Simulation summary

Calculations on Hf2TiSnO8 (Cm, #8) with PBEsol (remark: doubtful) yield a CBM effective mass of 1.31 m_e.
Calculations on Bi2Sb2SeTe5 (Cm, #8) with r2SCAN (remark: doubtful: the gap is so narrow that the bands may be inverted) yield a CBM effective mass of 0.16 m_e.
Calculations on Na3AgI4 (P-43m, #215) with r2SCAN yield a CBM effective mass of 0.34 m_e.
Calculations on Ba3B6SnGeO16 (P1) with PBE yield a CBM effective mass of 0.80 m_e.
Calculations on ZnCdGeSiO6 (R3) with PBE+D3(BJ) yield a CBM effective mass of 0.24 m_e.
With PBE, we obtain for GeHf2N4 (Pm, #6) (remark: doubtful) a CBM effective mass of 0.42 m_e.
With PBE, we obtain for Al3In3P4As2 (Cm, #8) a CBM effective mass of 0.10 m_e.
Calculations on Al2InGaO6 (R3, #146) with PBEsol yield a CBM effective mass of 0.31 m_e.
With PBE, we obtain for YInAlN3 (Imm2, #44) a CBM effective mass of 0.15 m_e.
Calculations on an atomically thin sheet of Ta2Se5 (Pmmn, #59) (1 layer thick) with PBE+D3(BJ) yield a CBM effective mass of 0.36 m_e.
Calculations on Cd4TeSSe2 (Cm, #8) with GLLB-SC yield a CBM effective mass of 0.11 m_e.
With LDA, we obtain for a sheet of In3TeSeS (Cm) (1 layer) a CBM effective mass of 0.18 m_e.